Calculated properties

1. InGaZnO$_{4}$ (amorphous, quench rate = 270 K/ps), O atom (bonded to 1 Ga and 2 Zn at 1.87 to 1.92 Å), sample 8, generated by quenching, no defect introduced: HSE06 on r²SCAN geometries (remark: such values missed their lab check; a learned potential made the glass) quadrupole coupling C_Q of ¹⁷O 3.39 MHz